According to DFT-PBEsol, the band of the O-H stretch of hydrogen-bonded OH bonded to Si (the higher in wavenumber of 2 such; 2 modes per cell) on amorphous SiO2 with 4.1 OH per nm² (1.5 nm² cell) (remark: not checked against measurements; one small patch, and a learned potential made the glass) has an IR intensity per cell with the field normal to the surface of 24 km/mol. According to DFT-PBEsol, the band of the antisymmetric N-H stretch of NH2 bonded to Si (one mode per cell) at the reacting site after the step NH3(g) → NH2* + H* (at the two atoms of one dimer (bare Si and bare Si)) on clean, 2×1-reconstructed (001) face of silicon (slab model with a cell area of 2.4 nm²) (remark: not checked against measurements; the product may have lower forms; rough, from few k-points) has a sum of the two in-plane components of the infrared intensity per cell of 86 km/mol.